Calculated properties

Cs4H3Br (space group Pmmm) by DFT (LDA) (remark: doubtful) → average electron effective mass 0.57 m₀
(110)-oriented monoclinic TlInF₃ surface (space group C2/m, No. 12), 8.4 Å thick layer by DFT-HSE06 → E_vac − E_CBM 2.80 eV
cubic Ag₃Te (space group Pm3̄m, No. 221), neutral tellurium monovacancy, 32-atom simulation cell, Ag-rich chemical potentials by r2SCAN+SOC (remark: doubtful: it includes the strain energy of another functional's geometry) → defect formation energy 1.17 eV
triclinic Fe₂Ge₈As₃P₅ (space group P1, No. 1) by PET-OMat-S (machine-learned potential) → formation energy per atom -0.11 eV per atom
orthorhombic CuAsSe (space group Pnma, No. 62) by DFT-r2SCAN → lattice constant a 11.74 Å, b 3.931 Å, unit cell dimension c 5.571 Å, ρ_calc 5.617 g/cm^3, mean distance to the closest neighbouring atom 2.364 Å, shortest interatomic distance 2.349 Å [measured: CuAsSe (Pbcn): density = 5.5 g/cm³ (single crystal, measured density)]
(0001)-oriented hexagonal Pt₃In surface (space group P6₃/mmc, No. 194), 4.6 Å thick layer by DFT-r2SCAN → workfunction 5.02 eV
Li2Mg2BiAs (space group P-4m2), Cu substituting for Mg, 1 in 8 by DFT-PBEsol → calculated gap between the highest occupied and lowest unoccupied levels 0.000 eV
K3TeH (space group Pm-3m), neutral K vacancy, 40-atom cell by SCAN+rVV10 → calculated widest band gap in the vicinity of the Fermi level 3.498 eV, calculated gap between the highest occupied and lowest unoccupied levels 0.000 eV
trigonal In₂GaAlAs₄ (space group P3m1, No. 156) by DFT-r2SCAN → calculated widest band gap in the vicinity of the Fermi level 0.360 eV, calculated gap between the highest occupied and lowest unoccupied levels 0.360 eV
monoclinic Sn₂Ge₃ (space group C2/m, No. 12), neutral lithium interstitial, 30-atom simulation cell, Ge-rich chemical potentials by SG4 (remark: doubtful: it includes the strain energy of another functional's geometry) → defect formation energy -0.16 eV
monoclinic YAsO (space group Cm, No. 8), fluorine atom occupying an oxygen lattice site, 1 out of 10 by SevenNet-l3i5 (machine-learned potential) (remark: doubtful) → energy of substitution -0.29 eV
rhombohedral MgPt₃O₈ (space group R3̄m, No. 166) by r2SCAN+D3(BJ) → calculated widest band gap in the vicinity of the Fermi level 1.599 eV, calculated gap between the highest occupied and lowest unoccupied levels 0.022 eV